crystal; symmetry; system; theory; remark; surface energy σ [J/m2]; experimental value
tetragonal WNi4; I4/m, no. 87; (001) surface, t_film = 7.1 Å; DFT-PBEsol; doubtful: it includes the strain energy of another functional's geometry; 3.10; -
MgZnO2; R-3m; (10-10) surface, 4.4 Å film; DFT (LDA); doubtful: it includes the strain energy of another functional's geometry; 2.34; -
RhTe2; Pnnm; (100) surface, 8.1 Å film; PET-OMat-S (machine-learned potential); -; 0.76; -
orthorhombic TiTaW2; Cmm2, no. 35; (010) surface, t_film = 9.2 Å; PET-OMAD-S (machine-learned potential); -; 2.75; -
hexagonal LiCaP; P-62m, no. 189; (10-10) surface, t_film = 18.0 Å; DFT-PBEsol; -; 1.08; -
monoclinic ordered NaCl0.6I0.4; C2/m, no. 12; (100) surface, t_film = 6.1 Å; PET-OMat-S (machine-learned potential); -; 0.33; -
trigonal VMoN2; P-3m1, no. 164; (10-10) surface, t_film = 9.6 Å; DFT-PBEsol; -; 2.37; -
TaNbP2; Imm2; (100) surface, 5.0 Å film; DFT-PBE; -; 2.69; -
tetragonal PbSnTe2; P4/mmm, no. 123; (110) surface, t_film = 12.7 Å; DFT (LDA); doubtful: it includes the strain energy of another functional's geometry; 0.27; -
rhombohedral Bi; R-3m; (11-20) surface, 11.3 Å film; DFT (LDA); -; 0.54; Bi (phase not stated): mean surface energy 0.55 J/m² (523 K, approximate value)
tetragonal GdNiSi; P4/nmm, no. 129; (100) surface, t_film = 8.0 Å; DFT-PBEsol; -; 1.50; -
trigonal BaGa4Sn; P3m1, no. 156; (11-20) surface, t_film = 9.5 Å; DFT (LDA); doubtful: it includes the strain energy of another functional's geometry; 0.68; -
fcc ruthenium; -; (111) surface, t_film = 13.0 Å; DFT-PBE; -; 2.34; -
β-Sn; I41/amd; (110) surface, 10.5 Å film; PET-MAD-S 1.6 (machine-learned potential); -; 0.54; Sn (I41/amd): mean surface energy 0.673 J/m² (at melting point, in vacuum, zero creep)
tetragonal In2AgSn; P4/mmm, no. 123; (110) surface, t_film = 4.7 Å; PET-OMat-S (machine-learned potential); -; 0.38; -
trigonal ordered ScIn0.5Ga0.5O3; P-3m1, no. 164; (10-10) surface, t_film = 11.7 Å; DFT-PBE; doubtful: it includes the strain energy of another functional's geometry; 0.78; -
trigonal CoNi2Al3; P-3m1, no. 164; (10-10) surface, t_film = 3.5 Å; DFT (LDA); doubtful: it includes the strain energy of another functional's geometry; 2.47; -
tetragonal ordered In0.4Ga0.6P0.2As0.8; I-4m2, no. 119; (100) surface, t_film = 4.1 Å; PET-OMat-S (machine-learned potential); -; 0.42; -
orthorhombic NaO4Cl; Cmcm; (001) surface, 14.2 Å film; MACE-MPA-0 (machine-learned potential); -; 0.15; -
monoclinic ordered Cd0.6Zn0.4Se0.8Te0.2; Cm, no. 8; (010) surface, t_film = 4.3 Å; DFT-PBE; -; 0.19; -
LiBGeO4; I-4; (100) surface, 4.6 Å film; DFT-PBE; -; 0.63; -
cubic MoCo3; Pm-3m, no. 221; (111) surface, t_film = 6.1 Å; EAM (force field); -; 1.84; -
tetragonal ordered Sn0.5Ge0.5O2; P-421m, no. 113; (100) surface, t_film = 6.9 Å; DFT (r2SCAN); -; 1.27; -
gamma′-Ni3Al; Pm-3m; (111) surface, 8.1 Å film; DFT (r2SCAN); doubtful: it includes the strain energy of another functional's geometry; 2.09; -
trigonal ordered CdS0.5Se0.5; P3m1, no. 156; (11-20) surface, t_film = 8.6 Å; PBEsol+D3(BJ); doubtful: it includes the strain energy of another functional's geometry; 0.51; -
orthorhombic Hf2CSi; Pmn21, no. 31; (100) surface, t_film = 8.0 Å; r2SCAN+rVV10+SOC; doubtful: it includes the strain energy of another functional's geometry; 2.26; -
4H-zinc sulfide; -; (11-20) surface, t_film = 7.6 Å; DFT (r2SCAN); doubtful: it includes the strain energy of another functional's geometry; 0.52; -
Pd2GeSi; P21; (100) surface, 9.9 Å film; PET-MAD-S 1.6 (machine-learned potential); -; 0.76; -
rhombohedral ordered Al0.5Ga0.5N; R-3m, no. 166; (10-10) surface, t_film = 3.4 Å; DFT-PBE; -; 1.86; -
MnP-type nickel germanide; -; (001) surface, t_film = 11.5 Å; DFT-PBEsol; -; 1.65; -
tetragonal TiVC2; P4/mmm, no. 123; (110) surface, t_film = 4.2 Å; DFT (r2SCAN); -; 1.68; -
B3 beryllium sulfide; -; (110) surface, t_film = 10.3 Å; DFT (r2SCAN); -; 0.70; -